First-principles data

CH2CH(ads) → CH2C(ads) + H(ads) on Si-terminated CoSi2(111) by harmonic transition-state theory on rev-vdW-DF2 (remark: this method missed its lab check on barriers) -> log10 k_fwd (s⁻¹) at 200 °C 2.4, log10 k_fwd (s⁻¹) at 300 °C 4.4, log10 k_fwd (s⁻¹) at 400 °C 5.9, base-10 logarithm of the per-site reverse rate constant in s⁻¹ at 300 °C and unit coverages 8.6
CH3C(O)NC(ads) → CH3CO(ads) + CN(ads) on Ru(0001) by harmonic transition-state theory on rev-vdW-DF2 (remark: this method missed its lab check on barriers) -> log10 k_fwd (s⁻¹) at 200 °C 3.5, log10 k_fwd (s⁻¹) at 300 °C 5.1, log10 k_fwd (s⁻¹) at 400 °C 6.3, base-10 logarithm of the per-site reverse rate constant in s⁻¹ at 300 °C and unit coverages 4.3
HCHO* dissociation to CH2* + O* on the NiSi(111) surface exposing both Ni and Si by harmonic transition-state theory on r2SCAN+rVV10//rev-vdW-DF2 (remark: the same calculation in rev-vdW-DF2 missed its lab check on barriers) -> log10 k_fwd (s⁻¹) at 200 °C 5.2, log10 k_fwd (s⁻¹) at 300 °C 6.5, log10 k_fwd (s⁻¹) at 400 °C 7.5, base-10 logarithm of the per-site reverse rate constant in s⁻¹ at 300 °C and unit coverages -4.7, base-10 logarithm of the reactive sticking coefficient at 300 °C 0.0
the reaction Al(CH3)Cl2* → Al(CH3)Cl* + Cl* on Cu(111) by harmonic transition-state theory on rev-vdW-DF2 (remark: this method missed its lab check on barriers) -> log10 k_fwd (s⁻¹) at 200 °C 10.2, log10 k_fwd (s⁻¹) at 300 °C 10.7, log10 k_fwd (s⁻¹) at 400 °C 11.0, base-10 logarithm of the per-site reverse rate constant in s⁻¹ at 300 °C and unit coverages 12.0, base-10 logarithm of the reactive sticking coefficient at 300 °C 0.0
reaction Ti(N(CH3)2)2NCl* → Ti(N(CH3)2)2Cl* + N* on N/Ti-terminated TiN(100) by harmonic transition-state theory on rev-vdW-DF2 (remark: this method missed its lab check on barriers) -> log10 k_fwd (s⁻¹) at 200 °C -17.0, log10 k_fwd (s⁻¹) at 300 °C -11.7, log10 k_fwd (s⁻¹) at 400 °C -7.9, base-10 logarithm of the per-site reverse rate constant in s⁻¹ at 300 °C and unit coverages 10.6
CH2C(ads) → CH2(ads) + C(ads) on Ir(211) by harmonic transition-state theory on r2SCAN+rVV10//rev-vdW-DF2 (remark: the same calculation in rev-vdW-DF2 missed its lab check on barriers) -> log10 k_fwd (s⁻¹) at 200 °C -3.5, log10 k_fwd (s⁻¹) at 300 °C -0.5, log10 k_fwd (s⁻¹) at 400 °C 1.5, base-10 logarithm of the per-site reverse rate constant in s⁻¹ at 300 °C and unit coverages -2.1
reaction SiH4* + F* → SiH3* + HF* on Mo/Si-terminated tetragonal MoSi2(110) by harmonic transition-state theory on rev-vdW-DF2 (remark: this method missed its lab check on barriers) -> log10 of the forward rate coefficient in s⁻¹ per surface site at 200 °C, for unit coverages of the reactants 1.1, log10 of the forward rate coefficient in s⁻¹ per surface site at 300 °C, for unit coverages of the reactants 3.1, log10 of the forward rate coefficient in s⁻¹ per surface site at 400 °C, for unit coverages of the reactants 4.5, base-10 logarithm of the per-site reverse rate constant in s⁻¹ at 300 °C and unit coverages 11.6
the reaction (CH3)2NNH2* → N(CH3)2* + NH2* on N-terminated ε-TaN(10-11) by harmonic transition-state theory on optB88-vdW//rev-vdW-DF2 (remark: the same calculation in rev-vdW-DF2 missed its lab check on barriers) -> log10 k_fwd (s⁻¹) at 200 °C 11.1, log10 k_fwd (s⁻¹) at 300 °C 11.5, log10 k_fwd (s⁻¹) at 400 °C 11.8, base-10 logarithm of the per-site reverse rate constant in s⁻¹ at 300 °C and unit coverages -19.2, base-10 logarithm of the reactive sticking coefficient at 300 °C 0.0